DFT results

Q: What does HSE06 give for the (001) surface plane of ZrIn₂Cl₆ (space group No. 12) (5.7 Å thin film)?
A: The calculated band gap is 3.42 eV.

Task: estimate the r2SCAN+D3(BJ) result for the (010) surface plane of CdMgO₂ (space group No. 59) (6.7 Å thin film).
Answer: EA 3.23 eV

Q: What does HSE06 give for the (100) surface plane of Pt₂CoFe (space group No. 139) (9.4 Å thin film)?
A: The work function Φ is 4.66 eV.

Task: estimate the r2SCAN result for the (010) surface plane of Al₅Co₂Rh₂Ru (space group No. 8) (4.1 Å thin film).
Answer: mean density of states in a window of roughly ±0.2 eV centred on E_F 0.470 states/eV per atom, DOS spin polarization near E_F 5.01 % and largest on-site spin moment 1.673 μB

Task: estimate the LDA result for the (0001) surface plane of Mo₄Ti (space group No. 166) (4.5 Å thin film).
Answer: mean density of states in a window of roughly ±0.2 eV centred on E_F 1.377 states/eV per atom

Task: estimate the r2SCAN result for a neutral Te-on-Pb antisite defect (Te(Pb)) in CdPb₂Se₂Te (space group No. 164) (24-atom supercell, elemental reference states).
Answer: ΔE_f 1.84 eV

Task: estimate the HSE06 result for Ca2RhZn3 (space group P63/mmc) (remark: doubtful: it includes the strain energy of another functional's geometry).
Answer: enthalpy of formation -0.42 eV/atom

Task: estimate the r2SCAN+D3(BJ) result for a nanosheet of PtVSSe₃ (space group No. 8) (1-layer-thick film).
Answer: largest on-site spin moment 1.235 μB

Task: estimate the optPBE-vdW result for Mn substituting for Si in Cu2CdSiS4 (space group Pmn21) (1 in 4) (remark: doubtful: it includes the strain energy of another functional's geometry).
Answer: substitution energy 0.76 eV

Task: estimate the r2SCAN result for Sn₃Ba₄Ge₉ (space group No. 8).
Answer: mean density of states in a window of roughly ±0.4 eV centred on E_F 0.385 states/eV per atom, Hill-averaged shear modulus G_H 28.04 GPa, VRH-averaged elastic modulus E 68.31 GPa, mixing energy relative to BaGe₃ and BaSn₃ in the I4/mmm structure 2.895 meV/atom, isotropic Poisson ratio (VRH) 0.218 and longitudinal acoustic velocity (polycrystalline average) 3.579 km/s

Q: What does mBEEF give for the (110) surface plane of CuNi₂Mo (space group No. 123) (7.3 Å thin film)?
A: The work function Φ is 4.50 eV.

Task: estimate the r2SCAN result for a neutral Ir-on-Y antisite defect (Ir(Y)) (6-fold site) in Ir₃Y₅ (space group No. 9) (simulation box of 32 atoms).
Answer: mean density of states in a window of roughly ±0.4 eV centred on E_F 0.610 states/eV per atom

Q: What does MACE-MPA-0 (machine-learned potential) give for a Cd-on-In substitution (Cd(In)) (site 2 of 3) in In₄Pd₃RhSr₂ (space group No. 21) (1 in every 12 substituted)?
A: The substitution energy is 0.25 eV.

Task: estimate the r2SCAN+rVV10+SOC result for Ta3W3S6SbTe5 (space group P31m) (close pair) (remark: doubtful: it includes the strain energy of another functional's geometry).
Answer: energy of the pair relative to the two isolated defects -0.426 eV

Q: What does r2SCAN give for an In-on-Ga substitution (In(Ga)) in hexagonal GaYO₃ (space group No. 185) (1 in every 6 substituted)?
A: The unit cell dimension a is 6.084 Å, the cell length c is 11.75 Å, the doped-site bond distance d_avg, averaged over the 5 nearest neighbours is 2.125 Å and the atomic volume change ΔΩ/Ω_0 is 2.167 %.

Task: estimate the MACE-MPA-0 (machine-learned potential) result for AgAu₄Mn (space group No. 123) (remark: not the ground state).
Answer: Hill-averaged shear modulus G_H 20.48 GPa, VRH-averaged elastic modulus E 57.85 GPa, C11 112.5 GPa, C12 108.5 GPa, C13 104.7 GPa and C33 138.5 GPa

Q: What does LDA give for neutral interstitial Nb (Nbᵢ) in Nb₁₀Si₇ (space group No. 162) (in the niobium-rich limit, using a cell of 34 atoms) (remark: doubtful: it includes the strain energy of another functional's geometry)?
A: The ΔE_f is 2.12 eV.

Q: What does PBEsol give for the (010) surface plane of MoWGe₂Si₂ (space group No. 38) (9.2 Å thin film) (remark: doubtful)?
A: The mean density of states in a window of roughly ±0.2 eV centred on E_F is 0.482 states/eV per atom.

Q: What does r2SCAN give for a S-on-P substitution (S(P)) in MnBaP (space group No. 129) (1 in every 8 substituted)?
A: The mean density of states in a window of roughly ±0.4 eV centred on E_F is 0.571 states/eV per atom, the DOS spin polarization near E_F is -25.44 %, the cell spin magnetic moment is 13.57 μB and the largest on-site spin moment is 2.000 μB.

Task: estimate the SCAN result for an As-on-Se substitution (As(Se)) in antifluorite sodium selenide (1 in every 8 substituted).
Answer: cell spin magnetic moment 1 μB and largest on-site spin moment 0.272 μB

Q: What does HSE06 give for the (001) surface plane of Ni₄MgAs₂ (space group No. 136) (7.3 Å thin film) (remark: doubtful: it includes the strain energy of another functional's geometry)?
A: The γ_surf is 1.49 J/m^2.

Task: estimate the HSE06+D3 result for a nanosheet of Bi₂ScSbTe₆ (space group No. 6) (1-layer-thick film) (remark: doubtful).
Answer: EA 4.30 eV

Q: What does r2SCAN+rVV10 give for Cu₂PdPt₈ (space group No. 12)?
A: The V/N is 14.4 Å3/atom.

Q: What does PBEsol give for a Se-on-Ge substitution (Se(Ge)) (4-fold site) in Al₆Ge₅ (space group No. 167) (1 in every 30 substituted)?
A: The calculated gap between the highest occupied and lowest unoccupied levels is 0.000 eV.

Task: estimate the SevenNet-l3i5+D3(BJ) (machine-learned potential) result for a nanosheet of Sn₃S₄Se₂ (space group No. 12) (2 ML).
Answer: cleaving energy 0.33 J/m^2

Task: estimate the PBEsol+DMFT result for a Pt-on-Ni substitution (Pt(Ni)) in Ni₂Ba₃O₆ (space group No. 139) (1 in every 8 substituted).
Answer: largest paramagnetic-state d-shell local moment at long times 1.246 μB and maximum equal-time d-shell moment 1.616 μB

Q: What does r2SCAN+rVV10 give for the (100) surface plane of trinickel aluminide (space group No. 59) (4.0 Å thin film)?
A: The γ_surf is 2.33 J/m^2.

Task: estimate the MACE-MPA-0 (machine-learned potential) result for a neutral O interstitial in Ti6Sn2O (space group P-3m1) (27-atom cell, from the pure elements).
Answer: ΔE_f -3.21 eV

Task: estimate the r2SCAN result for LaY2In3 (space group P4/mmm).
Answer: mean density of states in a window of roughly ±0.4 eV centred on E_F 0.558 states/eV per atom

Task: estimate the LDA result for a Nb-on-S substitution (Nb(S)) in sulfuric anhydride (space group No. 14) (1 in every 8 substituted).
Answer: cell spin magnetic moment 1 μB and largest on-site spin moment 0.565 μB

Task: estimate the r2SCAN result for a Sn-on-In substitution (Sn(In)) (site 1 of 6) in In₃N₂As (space group No. 156) (1 in every 18 substituted).
Answer: substitution energy 0.40 eV

Task: estimate the rev-vdW-DF2 result for a nanosheet of Pt₂HfS₂Se₄ (space group No. 12) (2 ML).
Answer: EA 4.70 eV